First-principles data

AlPO4 (Cmcm), As substituting for P, 1 in 8 by vdW-DF2 → theoretical largest spacing between adjacent energy levels near the Fermi level 4.786 eV, theoretical occupied-unoccupied gap 4.786 eV; vs experiment: undoped AlPO4 (phase not stated): optical gap = 8.1 eV
BaCu$_{2}$P$_{2}$ (Cmme, orthorhombic), As$_{\mathrm{P}}$ (4-fold site), 1 out of 12 by vdW-DF2 (remark: doubtful: it includes the strain energy of another functional's geometry) → energy of substitution 0.04 eV
KTlCl$_{4}$ (I4$_{1}$/a, tetragonal), (101) face, 12.6 Å thin film by HSE06 → electron affinity χ 4.09 eV
CuF$_{3}$, neutral V$_{\mathrm{F}}$ in a sheet, 32 atoms/cell by PBEsol (remark: doubtful) → ionisation energy 8.91 eV
AgRh$_{3}$Pt$_{5}$ (Fmm2, orthorhombic) by PBEsol → cell volume per atom 14.7 A^3/atom
W$_{2}$TiMoSe$_{8}$ (Pmm2, orthorhombic), Te$_{\mathrm{Se}}$ (next to 1 Ti and 2 W), 1 out of 16 by GFN1-xTB (tight binding) (remark: doubtful: the cell isn't fully relaxed) → density of states N(E) averaged over approximately E$_{F}$ ± 0.4 eV 0.451 states/eV per atom
Co$_{4}$Ni (C2/m, monoclinic) by rev-vdW-DF2+SOC → net spin moment 1.38 μB per atom
WMoSe$_{3}$Te (P$\bar{3}$m1, trigonal), As$_{\mathrm{Se}}$ (site 1 of 3), 1 out of 24 by vdW-DF2 → theoretical occupied-unoccupied gap 0.000 eV
Ba$_{3}$SnS$_{4}$ (Pmm2, orthorhombic) by PBE0 → theoretical largest spacing between adjacent energy levels near the Fermi level 1.967 eV, theoretical occupied-unoccupied gap 1.967 eV
Ni$_{3}$Ge$_{2}$ (R$\bar{3}$m, rhombohedral), (0001) face, 6.1 Å thin film by r²SCAN → surface energy σ 1.42 J/m^2
SrPt$_{3}$Si$_{2}$ (P6/mmm, hexagonal), Sn$_{\mathrm{Si}}$, 1 out of 12 by MACE-MPA-0 (machine-learned potential) → energy of substitution 0.38 eV
Ta$_{4}$MoC$_{4}$ (I4/m, tetragonal), (100) face, 3.5 Å thin film by PBEsol → density of states N(E) averaged over approximately E$_{F}$ ± 0.2 eV 0.760 states/eV per atom